Within HSE06-D3(BJ)//r2SCAN+rVV10 with a CCSD(T) cluster correction, the etch step (*O)SiF3 + HCl(g) + H2O(g) → *OH + H2O(g) + SiClF3(g) (HCl breaking the last Si-O back bond, with H2O as the proton's relay; once the site has reacted with 1 HF) on hydroxylated α-quartz SiO2(0001) (9.7 geminal silanols/nm²) (1.44 nm² cell) (remark: not checked against measurements; a proton is already shared or passed in the adsorbed state) is found to have a co-adsorption energy of both molecules before reaction (negative if bound) of -0.77 eV. Within transition-state theory on rev-vdW-DF2//r2SCAN+rVV10 (no better than guessing on published processes), the initial uptake of tricarbonyl(1,3-cyclohexadiene)ruthenium after the inhibitor (dimethylamino)trimethylsilane (100 Pa; a layer with a one-molecule gap in each cell wherever it stays) on bare TiN(100) versus amorphous SiO2 with 4.1 OH per nm² (precursor at 10 Pa) (remark: this method missed its lab check on sticking probabilities; first steps on ideal surfaces, not a film's selectivity; one patch of a glass that a learned potential made; the limits are for a further step that takes 1 s or no time; the slab has a lower form; this approach missed its lab check on selectivity; uptake on SiO2 is rough; uptake on TiN(100) may be too high) is found to have a lower limit of log10 of the uptake rate on TiN(100) over that on SiO2 (150 °C) of 12.3, a lower limit of log10 of the uptake rate on TiN(100) over that on SiO2 (250 °C) of 9.6, a upper limit of log10 of the uptake rate on TiN(100) over that on SiO2 (150 °C) of 21.9 and a upper limit of log10 of the uptake rate on TiN(100) over that on SiO2 (250 °C) of 20.1. An In atom (bonded to 5 O; to 6 O without the defect; 2.58 Å from the defect) at an O vacancy holding one H (charge +1; as H on metal; the missing O was bonded to 1 In, 1 Ga and 1 Zn; nearest metals Zn at 1.7 Å, Ga at 2.0 Å, In at 2.6 Å, Ga at 3.1 Å and Ga at 3.2 Å) in amorphous In-Ga-Zn oxide (In:Ga:Zn = 1:3:2) was studied in LAK on r2SCAN geometries (remark: such values missed their lab check, which had only other elements; a learned potential made the glass), where its quadrupole coupling C_Q of ¹¹⁵In equals -146 MHz. Within LAK on r2SCAN+rVV10 geometries, 2H-WS2 (P63/mmc) with Nb on 3.12% of the W sites (5.7×10²⁰ cm⁻³) (bulk layered crystal, periodic array of neutral dopants, at the undoped r2SCAN+rVV10 lattice, no spin-orbit coupling) (remark: the same calculation in HSE06 missed its lab check) is found to have an optical effective mass (undoped host with as many holes in rigid bands) of 0.744 m_e and a unscreened plasma energy (undoped host with as many holes in rigid bands) of 1.03 eV. Within r2SCAN+rVV10, a 6-layer MoS2 slab with the stacking sequence AbA BcB CaC AbA BcB CaC (sites lettered from the bottom, anions in capitals) (remark: not checked against measurements) is found to have a mean electrostatic potential at layer 2's atoms minus layer 1's (from the bottom) of -46.6 mV, an electron transfer upward from layer 1 to layer 2 of 1.67 ×10¹² cm⁻², a mean electrostatic potential at layer 3's atoms minus layer 2's (from the bottom) of -55.8 mV, an electron transfer upward from layer 2 to layer 3 of 1.76 ×10¹² cm⁻², a mean electrostatic potential at layer 4's atoms minus layer 3's (from the bottom) of -56.5 mV and an electron transfer upward from layer 3 to layer 4 of 1.77 ×10¹² cm⁻². Within r2SCAN+rVV10//rev-vdW-DF2, CH3NH2(ads) on Al3Sc(111) with Al/Sc termination (remark: the same calculation in rev-vdW-DF2 missed its lab check on binding energies) is found to have a harmonic free energy of adsorption at 10 Pa (200 °C) of -0.02 eV, a harmonic free energy of adsorption at 10 Pa (300 °C) of 0.21 eV and a harmonic free energy of adsorption at 10 Pa (400 °C) of 0.44 eV. Within r2SCAN with semicore states, an O atom (bonded to 1 In, 1 Ga and 2 Zn at 1.90 to 2.28 Å) in amorphous InGaZnO_x (In/Ga/Zn molar ratio 1/1/2) (defect-free, quenched sample 6) (remark: such values missed their lab check; a learned potential made the glass) is found to have a quadrupole coupling C_Q of ¹⁷O of 4.32 MHz. B11 ZrAg (space group P4/nmm) (r2SCAN structure) was studied in LAK, where its mean Fermi velocity equals 5.46 ×10⁵ m/s.